When the ligand transfer O* + SiF4 → O-SiF3* + F*, which hands F to a top Zn atom (originally bonded to 3 O) on pristine wurtzite ZnO(10-10) (1.34 nm^2 surface supercell) is calculated with r²SCAN+rVV10 (remark: the saddle covers only a later part of the step), the Bader charge of the reacting Zn atom at the transition state is 1.32 e, the Bader charge of the reacting O atom at the transition state is -1.53 e, the Bader charge of the reacting Si atom at the transition state is 3.37 e and the Bader charge of the reacting F atom at the transition state is -0.77 e.